* α-cristobalite SiO2(101) slab with single (Q3) silanols at a coverage of 4.9 nm⁻², O atom (in C2H6GaO3; bonded to C and O) of the adsorbed product of the step O-GaMe2* + O3 → O-GaMe(OOOMe)* (earlier: GaMe3 binds at O-H and loses Me as CH4), θ = 0.61 nm⁻²: HSE06 ΔSCF on r2SCAN+rVV10 geometries (remark: not checked against measurements; the product may have lower forms) O 1s BE shift (reference: O attached to O in O3 vapor) -2.68 eV
* a-InGaZnO (In:Ga:Zn = 3:1:1), O atom (neighbours Zn at 2.00 Å (which has 4 O), In at 2.10 Å (6 O), In at 2.17 Å (3 O); 2.48 Å from the defect) at an O vacancy with one H 2.7 Å away (charge -1; as H on metal; the missing O was bonded to 4 In; the metals nearest to the vacant site are In at 1.9 Å, In at 2.3 Å, In at 2.6 Å, In at 2.7 Å and In at 2.8 Å): r2SCAN ΔSCF (remark: not checked against measurements; a learned potential made the glass; it may ionize in a larger cell; metals trap two of the electrons, and in HSE06 such forms are almost never as stable as charge +1; without the cell's charged background, about 0.2 eV higher per unit of positive charge) O 1s binding energy relative to the average for oxygen in the defect-free film -0.96 eV
* amorphous In-Ga-Zn oxide (In:Ga:Zn = 2:1:2), O atom (neighbours Zn at 2.01 Å (which has 5 O), In at 2.20 Å (6 O), In at 2.21 Å (6 O), In at 2.22 Å (4 O); 2.66 Å from the defect) at an O vacancy holding two H (charge 0; as two H on metals; the missing O was bonded to 3 In and 1 Zn; nearest metals In at 2.0 Å, Zn at 2.1 Å, In at 2.2 Å, In at 2.3 Å and Zn at 3.6 Å): HSE06 ΔSCF on r2SCAN geometries (remark: not checked against measurements; a learned potential made the glass) O 1s binding energy relative to the average for oxygen in the defect-free film -0.41 eV
* hydroxylated monoclinic HfO2(-111) surface (2.3 terminal OH/nm², 2.3 bridging OH/nm²), O atom (in C7H12NOZr; bonded to H and Zr, and to Hf of the surface) of the adsorbed product of the step O-Zr(C5H5)(NMe2)2* + H2O → O-Zr(C5H5)(NMe2)(OH)* + HNMe2 (earlier: ZrCp(NMe2)3 binds at O-H and loses NMe2 as HNMe2), θ = 0.76 nm⁻²: PBEsol ΔSCF on r2SCAN+rVV10 geometries (remark: not checked against measurements; the product may have lower forms) E_B(O 1s) − E_B(O 1s of O bonded to 2 H in gas-phase H2O) -2.72 eV
* amorphous InGaO_x (In/Ga = 2/1), O atom (neighbours Ga at 1.92 Å (which has 6 O), In at 2.19 Å (5 O), In at 2.22 Å (6 O), In at 2.27 Å (6 O); 3.49 Å from the defect) at an O vacancy holding one H (charge +1; as H on metal; the missing O was bonded to 2 In and 2 Ga; nearest metals In at 1.9 Å, Ga at 2.0 Å, In at 2.1 Å, Ga at 2.9 Å and Ga at 3.6 Å): LAK ΔSCF on r2SCAN geometries (remark: not checked against measurements; a learned potential made the glass; includes a lasting rearrangement of the glass; without the cell's charged background, about 0.2 eV higher per unit of positive charge) O 1s binding energy relative to the average for oxygen in the defect-free film -0.45 eV
* amorphous Al2O3 on amorphous InGaZnO4, O atom (bonded to 1 Ga at 1.97 Å, 1 Zn at 2.09 Å and 2 In at 2.11 to 2.45 Å; 1.2 Å from the defect's centre; 6.8 Å into the amorphous InGaZnO4 from the other interface) at an O vacancy (charge +2; 6.4 Å into the amorphous InGaZnO4 from the interface) in a stack: r2SCAN ΔSCF on HSE06 geometries (remark: atoms' shifts narrowly missed their lab check; one small model of the interface; includes a wider rearrangement of the stack; atoms move off their sites; the defect has rebonded away from its first site) oxygen 1s binding energy minus its average over the interior of the amorphous InGaZnO4 lacking the defect 0.97 eV
* amorphous SiO2 on an amorphous InGaZnO4 substrate, O atom (bonded to 1 Ga at 1.85 Å, 1 Zn at 1.92 Å and 1 In at 2.12 Å; 2.8 Å from the defect's centre; 4.1 Å into the amorphous InGaZnO4 from the interface) at an O vacancy (charge +2; 2.2 Å into the amorphous InGaZnO4 from the interface) in a stack: r2SCAN ΔSCF on HSE06 geometries (remark: atoms' shifts narrowly missed their lab check; one small model of the interface; includes a wider rearrangement of the stack; an unsure alignment; the defect has rebonded away from its first site) O 1s binding energy shift with respect to the same atom without the defect -0.27 eV
* a-InGaZnO (In:Ga:Zn = 3:1:2), O atom (neighbours Ga at 1.82 Å (which has 4 O), Zn at 2.00 Å (3 O), In at 2.11 Å (5 O), Zn at 2.24 Å (6 O); 2.41 Å from the defect) at an O vacancy holding one H (charge -1; as H on metal; the missing O was bonded to 1 In and 2 Zn; nearest metals Zn at 1.8 Å, In at 1.9 Å, Zn at 1.9 Å, In at 3.1 Å and Ga at 3.5 Å): HSE06 ΔSCF on r2SCAN geometries (remark: not checked against measurements; a learned potential made the glass; it may ionize in a larger cell; metals trap two of the electrons, and in HSE06 such forms are almost never as stable as charge +1; without the cell's charged background, about 0.2 eV higher per unit of positive charge) O 1s binding energy relative to the average for oxygen in the defect-free film -0.19 eV
* m-ZrO2, germanium-hafnium pair (Ge_Zr–Hf_Zr), charge 0, atom: O with 1 Ge at 1.86 Å, 1 Zr at 2.08 Å and 1 Hf at 2.17 Å, 1.9 Å from the defect: r2SCAN ΔSCF (remark: such values missed their lab check) O 1s core-level shift relative to the same site in the perfect crystal 0.31 eV, O 1s core-level binding energy shift relative to the average over O sites in the perfect crystal 0.09 eV, initial-state contribution to the O 1s core-level shift relative to the same site in the perfect crystal 0.23 eV, final-state relaxation contribution to the O 1s BE shift from the perfect-lattice value at the same site 0.08 eV
* hexagonal La2O3 [P-3m1, no. 164], silicon-vacancy pair (Si_La–V_O), charge +1, on the O site with 4 La at 2.37 to 2.45 Å, atom: O with 1 Si at 1.74 Å and 3 La at 2.39 to 2.41 Å, 1.7 Å from the defect: r2SCAN ΔSCF (remark: such values missed their lab check) O 1s core-level shift relative to the same site in the perfect crystal 1.02 eV, O 1s core-level binding energy shift relative to the average over O sites in the perfect crystal 1.15 eV, initial-state contribution to the O 1s core-level shift relative to the same site in the perfect crystal 0.66 eV, final-state relaxation contribution to the O 1s BE shift from the perfect-lattice value at the same site 0.36 eV
* p(2×2) asymmetric-dimer reconstruction of clean Si(100), O atom (in O4Ru; bonded to Ru, and to Si of the surface; O-Ru 2.01 Å, O-surface Si 1.63 Å; one of 2 alike) of reacted RuO4 (inserted into a surface Si-Si bond), θ = 0.85 nm⁻²: HSE06 ΔSCF on r2SCAN+rVV10 geometries (remark: not checked against measurements; other products may be lower) ΔBE(O 1s) vs. O bonded to Ru in RuO4(g) -5.11 eV
* a-InGaZnO (In:Ga:Zn = 2:1:1), O atom (neighbours Zn at 1.90 Å (which has 4 O), Zn at 1.96 Å (4 O), Zn at 1.97 Å (3 O), In at 2.19 Å (6 O); H at 2.14 Å; 2.02 Å from the defect) at an O vacancy with one H 3.1 Å away (charge -1; as H on metal; the missing O was bonded to 1 Ga and 2 Zn; the metals nearest to the vacant site are Zn at 1.6 Å, Ga at 1.6 Å, Zn at 2.2 Å, Zn at 2.6 Å and In at 3.3 Å): HSE06 ΔSCF on r2SCAN geometries (remark: not checked against measurements; a learned potential made the glass; the structure isn't a minimum in HSE06; it may ionize in a larger cell; metals trap two of the electrons, and in HSE06 such forms are almost never as stable as charge +1; without the cell's charged background, about 0.2 eV higher per unit of positive charge) O 1s binding energy relative to the average for oxygen in the defect-free film -0.57 eV
* amorphous InZnO_x (In/Zn = 5/1), O atom (neighbours In at 2.06 Å (which has 5 O), In at 2.09 Å (4 O), In at 2.10 Å (5 O); 2.63 Å from the defect) at interstitial H (charge -1; as H on metal; nearest metals Zn at 1.8 Å, In at 2.0 Å, In at 3.3 Å, In at 3.3 Å and In at 3.4 Å): r2SCAN ΔSCF (remark: not checked against measurements; a learned potential made the glass; usually not the lowest form at this charge; without the cell's charged background, about 0.2 eV higher per unit of positive charge) O 1s binding energy relative to the average for oxygen in the defect-free film -0.08 eV
* a-InGaZnO (In:Ga:Zn = 5:1:3), O atom (neighbours In at 2.05 Å (which has 5 O), Zn at 2.05 Å (4 O), Zn at 2.06 Å (4 O), In at 2.16 Å (5 O); 2.5 Å from the defect) at an O vacancy (charge +2; the missing O was bonded to 2 In and 2 Zn; nearest metals In at 2.3 Å, In at 2.5 Å, Zn at 2.5 Å, Zn at 2.7 Å and Zn at 2.8 Å): r2SCAN ΔSCF (remark: not checked against measurements; a learned potential made the glass; includes a lasting rearrangement of the glass; without the cell's charged background, about 0.2 eV higher per unit of positive charge) O 1s binding energy relative to the average for oxygen in the defect-free film 0.86 eV
* amorphous GaZnO_x (Ga/Zn = 1/1), O atom (neighbours Ga at 1.82 Å (which has 4 O), Ga at 1.86 Å (4 O), Zn at 1.93 Å (3 O); 2.8 Å from the defect) at an O vacancy holding one H (charge +1; as H on metal; the missing O was bonded to 2 Ga and 1 Zn; nearest metals Ga at 1.8 Å, Zn at 2.0 Å, Ga at 3.1 Å, Ga at 3.5 Å and Zn at 3.6 Å): LAK ΔSCF on r2SCAN geometries (remark: not checked against measurements; a learned potential made the glass; without the cell's charged background, about 0.2 eV higher per unit of positive charge) O 1s binding energy relative to the average for oxygen in the defect-free film 0.41 eV
* nitrided SiO2 layer on the basal faces of 4H-SiC, O atom (bonded to 1 C at 1.43 Å and 1 Si at 1.62 Å with an angle of 137°; 2.6 Å from the defect's centre; 0.6 Å into the amorphous SiO2 from the interface at the C face (000-1) of 4H-SiC) at interstitial H (charge +1; 0.1 Å into the amorphous SiO2 from the interface at the C face (000-1) of 4H-SiC) in a stack: HSE06 ΔSCF (remark: atoms' shifts narrowly missed their lab check; one small model of the interface) oxygen 1s binding energy minus its average over the interior of the amorphous SiO2 lacking the defect 0.27 eV